Crystal & Space group & System & Theory & Remark & Result \\
\hline
Pt6GaSb & Fm-3m & - & r²SCAN+SOC & - & theoretical E$_g$ 0.00 eV \\
HfVSe2Te2 & P2/m & - & r²SCAN+D3(BJ) & - & magnetic moment per atom 0.22 μ_B/atom \\
CuAgIn$_2$Se$_4$ & I$\bar{4}$ & - & HSE & - & mixing energy relative to CuInSe$_2$ and AgInSe$_2$ in the I$\bar{4}$2d structure 5.242 meV per atom \\
Sr4ZnCdBi4 & Cm & - & r²SCAN & - & cell volume per atom 34.9 A^3/atom \\
Li$_3$SbSeS$_3$ & Cm & - & GGA-PBEsol & doubtful & electron effective mass 0.78 mₑ \\
Ta$_2$Pt$_2$In & I4/mmm & - & PET-OMAD-S (machine-learned potential) & - & bulk modulus K 161 GPa \\
TiAlO3 & R-3 & +1% biaxial strain in the (0001) plane & r²SCAN & - & (0001) out-of-plane strain -0.737 % \\
Ba3Bi2 & R-3 & - & GGA-PBEsol & - & formation energy -0.98 eV per atom \\
Ru5Ni & P-6m2 & - & GGA-PBEsol & - & DOS within ~0.2 eV of E$_F$ 0.960 states/eV per atom; Hill shear modulus 174.6 GPa; VRH Young's modulus 443.3 GPa; elastic tensor component C$_{11}$ 572.3 GPa; elastic tensor component C$_{12}$ 202.5 GPa; elastic tensor component C$_{13}$ 183.4 GPa \\
Sr2N2F & C2/c & - & PET-MAD-S 1.6 (machine-learned potential) & without LO-TO splitting & top zone-centre optical mode 1188 cm-1 \\
PdGe & P2$_1$3 & at 10 GPa & r²SCAN & - & a 4.903 Å; mass density 10.09 g/cm³; average nearest-neighbour interatomic distance 2.602 Å; shortest Pd–neighbor distance in the first coordination shell 2.602 Å; longest Pd bond length in the first coordination shell 3.030 Å; relative volume variation -6.222 % \\
LaCoAl$_5$ & P4/mmm & - & r²SCAN+rVV10 & - & DOS within ~0.2 eV of E$_F$ 0.262 states/eV per atom \\
ScF$_3$ & P$\bar{3}$m1 & - & optB88-vdW & - & theoretical E$_g$ 5.67 eV \\
YAgSn2S4 & P2/m & - & r²SCAN & - & wavenumber of the lowest-lying optical phonon at the Brillouin zone centre (negative if imaginary) -50.82 cm-1 \\
Co$_2$Fe & C2/c & - & MEAM (force field) & - & wavenumber of the lowest-lying optical phonon at the Brillouin zone centre (negative if imaginary) 113.7 cm-1 \\
In$_2$GeSTe$_2$ & P3m1 & - & SevenNet-0 (machine-learned potential) & - & elastic tensor component C$_{44}$ 10.10 GPa; Poisson's ratio (Hill) 0.325; longitudinal sound velocity v$_l$ (polycrystalline) 2.760 km/s; polycrystalline transverse sound velocity 1.405 km/s; Debye temperature Θ$_D$ from the average sound velocity 153.5 K \\